DFT results

m-HfO<sub>2</sub>, complex of a Zr-on-Hf substitution and a Ba-on-Hf substitution (Zr<sub>Hf</sub>–Ba<sub>Hf</sub>), charge -1, spin 1/2, about C1 symmetry, nucleus: O with 2 Hf at 2.00 to 2.07 Å, 1 O at 2.04 Å and 1 Ba at 2.45 Å, 2.04 Å from the atom with the most spin; DD-PBE0 on HSE06 geometries (remark: this charge is never the stable one); a<sub>iso</sub>(¹⁷O): -62.4 MHz; ¹⁷O dipolar hyperfine coupling T (A∥ = a<sub>iso</sub> + 2T): -73.5 MHz; ¹⁷O quadrupole coupling constant: -6.51 MHz; ∫(ρ↑ − ρ↓) dV over the atom's Voronoi cell: 0.435 electrons